[transition-state theory on HSE06-D3(BJ)//r2SCAN+rVV10] amorphous SiO2 with a surface F coverage of 4.1 nm⁻², etch step (*O)3SiF + H2O(g) → (*O)2SiF(OH) + *OH (H2O breaking the Si-O back bond), central Si with r(Si–F) = 1.56 Å and r(Si–O) = 1.61, 1.62, 1.64 Å before reaction, scissile bond 1.62 Å, A_cell = 1.45 nm² (remark: r2SCAN+rVV10 missed its lab check on barriers; one patch of a glass that a learned potential made; one site of one small amorphous model; the surface is metastable, as it has a lower form): log10 of the rate of crossing the barrier in s⁻¹ (from the gas at 1 Torr, per free site, 25 °C) = -14.9, log10 of the rate of crossing the barrier in s⁻¹ (from the gas at 1 Torr, per free site, 250 °C) = -7.7, log10 of the rate of crossing the barrier in s⁻¹ (from the gas at 1 Torr, per free site, 600 °C) = -3.8, log10 of the rate constant of crossing the barrier in s⁻¹ (from the adsorbed state, 25 °C) = -8.5, log10 of the rate constant of crossing the barrier in s⁻¹ (from the adsorbed state, 250 °C) = -0.1